Q: What does PBEsol give for AlLa3Mg2O8 in Amm2 (remark: doubtful)?
A: The directional harmonic mean hole mass ⟨1/mh*⟩⁻¹ is 1.899 m_0.